First-principles data

## monoclinic Hf0.5Zr0.5O2 (P21/c) alloyed with La and Nb at 12.5% and 12.5% of the metal sites, respectively, stress-free, one quasi-random Hf12Zr12La4Nb4O64 cell
r²SCAN results
remark: not checked against measurements
average high-frequency dielectric constant ε_∞: 4.83

## tetragonal (P42/nmc) HfO2 with Ga on 18.8% of the cation sites and compensating vacancies on 4.69% of the O sites, stress-free, one quasi-random Hf26Ga6O61 cell
HSE06 results
remark: not checked against measurements; the tetragonal cell is distorted, and is tetragonal only on average
average high-frequency dielectric constant ε_∞: 4.22

## Hf0.5Zr0.5O2 in the tetragonal P42/nmc structure with Zn replacing 3.12% of the cations, charge-balanced by vacancies on 1.56% of the O sites, clamped to the polar phase's (001) plane at +2% biaxial strain, in its own lowest orientation, one quasi-random Zr16Hf15ZnO63 cell
r²SCAN results
remark: not checked against measurements; the tetragonal cell is distorted, and is tetragonal only on average
average high-frequency dielectric constant ε_∞: 4.73

## charge-compensated Mo-doped polar orthorhombic HfO2 (Pca2_1) with Mo on 6.25% and vacancies on 3.12% of the cation sites, stress-free, one quasi-random Hf29Mo2O64 cell
PBEsol results
remark: not checked against measurements
average high-frequency dielectric constant ε_∞: 5.40

## tetragonal (P42/nmc) ZrO2 with Sr on 3.12% of the cation sites and compensating vacancies on 1.56% of the O sites, clamped to the polar phase's (111) plane at -3% biaxial strain, in its own lowest orientation, one quasi-random Zr31SrO63 cell
r²SCAN+rVV10 results
remark: not checked against measurements; the tetragonal cell is distorted, and is tetragonal only on average
average high-frequency dielectric constant ε_∞: 4.89

## monoclinic (P21/c) HfO2 with Y on 12.5% of the cation sites and compensating vacancies on 3.12% of the O sites, with the dopants filling adjacent cation planes in turn, normal to the polar phase's c axis, stress-free, Hf28Y4O62 cell
r²SCAN+rVV10 results
remark: not checked against measurements
average high-frequency dielectric constant ε_∞: 4.47

## P42/nmc-phase ZrO2 with 3.12% O-site vacancies left uncompensated, clamped to the polar phase's (111) plane at 0% biaxial strain, in its own lowest orientation, Zr32O62 cell
r²SCAN+rVV10 results
remark: not checked against measurements
average high-frequency dielectric constant ε_∞: 5.57

## tetragonal polymorph of ZrO2 (P42/nmc) with 6.25% of its cation sites taken by Lu and 6.25% by Nb, stress-free, one quasi-random Zr28Lu2Nb2O64 cell
r²SCAN+rVV10 results
remark: not checked against measurements
average high-frequency dielectric constant ε_∞: 5.12

## tetragonal polymorph of HfO2 (P42/nmc) with 3.12% of its cation sites taken by Sc and 3.12% by Ta, stress-free, one quasi-random Hf30ScTaO64 cell
HSE06 results
remark: not checked against measurements; the tetragonal cell is distorted, and is tetragonal only on average; the cell is held, and may deform if free
average high-frequency dielectric constant ε_∞: 4.39

## Hf0.5Zr0.5O2 in the tetragonal P42/nmc structure with Co replacing 9.38% of the cations, charge-balanced by vacancies on 4.69% of the O sites, stress-free, one quasi-random Zr15Hf14Co3O61 cell
r²SCAN+rVV10 results
remark: not checked against measurements; the tetragonal cell is distorted, and is tetragonal only on average
average high-frequency dielectric constant ε_∞: 4.88

## monoclinic Hf0.5Zr0.5O2 (P21/c) alloyed with Sc and Ta at 12.5% and 12.5% of the metal sites, respectively, stress-free, one quasi-random Hf12Zr12Sc4Ta4O64 cell
LDA results
remark: not checked against measurements
average high-frequency dielectric constant ε_∞: 5.25

## tetragonal polymorph of ZrO2 (P42/nmc) with 3.12% of its cation sites taken by Mg and 3.12% by W, stress-free, one quasi-random Zr30MgWO64 cell
HSE06 results
remark: not checked against measurements; the tetragonal cell is distorted, and is tetragonal only on average
average high-frequency dielectric constant ε_∞: 4.69

## monoclinic Hf0.5Zr0.5O2 (P21/c) alloyed with Sc and Ta at 3.12% and 3.12% of the metal sites, respectively, stress-free, one quasi-random Hf15Zr15ScTaO64 cell
PBEsol results
remark: not checked against measurements
average high-frequency dielectric constant ε_∞: 5.16

## HfO2:Sn (Pca2₁, Sn on 3.12% of cation sites), stress-free, one quasi-random Hf31SnO64 cell
r²SCAN results
remark: not checked against measurements
average high-frequency dielectric constant ε_∞: 4.71

## HfO2:Sn (Pca2₁, Sn on 6.25% of cation sites), stress-free, one quasi-random Hf30Sn2O64 cell
PBEsol results
remark: not checked against measurements
average high-frequency dielectric constant ε_∞: 5.14

## tetragonal (P42/nmc) Hf0.5Zr0.5O2 with In on 6.25% of the cation sites and Ta on 6.25% of the cation sites, stress-free, one quasi-random Hf14Zr14In2Ta2O64 cell
LDA results
remark: not checked against measurements
average high-frequency dielectric constant ε_∞: 5.41

## ZrO2 in the tetragonal P42/nmc structure with Sc replacing 6.25% of the cations, charge-balanced by vacancies on 1.56% of the O sites, clamped to the polar phase's (001) plane at -1% biaxial strain, in its own lowest orientation, one quasi-random Zr30Sc2O63 cell
LDA results
remark: not checked against measurements
average high-frequency dielectric constant ε_∞: 5.53

## polar orthorhombic (Pca21) HfO2 with Al on 6.25% of the cation sites and Ta on 6.25% of the cation sites, stress-free, one quasi-random Hf28Al2Ta2O64 cell
r²SCAN results
remark: not checked against measurements
average high-frequency dielectric constant ε_∞: 4.69

## P42/nmc-phase Hf0.5Zr0.5O2 with 4.69% O-site vacancies left uncompensated, stress-free, one quasi-random Hf16Zr16O61 cell
PBEsol results
remark: not checked against measurements
average high-frequency dielectric constant ε_∞: 6.23

## HfO2 in the tetragonal P42/nmc structure with Y replacing 6.25% of the cations, charge-balanced by vacancies on 1.56% of the O sites, clamped to the polar phase's (111) plane at +3% biaxial strain, in its own lowest orientation, one quasi-random Hf30Y2O63 cell
r²SCAN+rVV10 results
remark: not checked against measurements; the tetragonal cell is distorted, and is tetragonal only on average
average high-frequency dielectric constant ε_∞: 4.63

## tetragonal (P42/nmc) ZrO2 with Al on 6.25% of the cation sites, compensating vacancies on 1.56% of the O sites and uncompensated vacancies on 3.12% of the O sites, stress-free, one quasi-random Zr30Al2O61 cell
PBEsol results
remark: not checked against measurements
average high-frequency dielectric constant ε_∞: 6.00

## monoclinic HfO2 (P21/c) alloyed with Y and Ta at 3.12% and 3.12% of the metal sites, respectively, stress-free, one quasi-random Hf30YTaO64 cell
PBEsol results
remark: not checked against measurements
average high-frequency dielectric constant ε_∞: 4.97

## tetragonal (P42/nmc) Hf0.5Zr0.5O2 with Ce on 12.5% of the cation sites, clamped to the polar phase's (111) plane at -2% biaxial strain, in its own lowest orientation, one quasi-random Hf14Zr14Ce4O64 cell
r²SCAN results
remark: not checked against measurements; the tetragonal cell is distorted, and is tetragonal only on average
average high-frequency dielectric constant ε_∞: 5.08

## monoclinic (P21/c) ZrO2 with S on 3.12% of the anion sites, stress-free, Zr32O62S2 cell
HSE06 results
remark: not checked against measurements
average high-frequency dielectric constant ε_∞: 4.75